* GeSe [Cmcm]: r2SCAN+rVV10 mean Bader charge (Ge) 0.72 e, mean Bader charge (Se) -0.72 e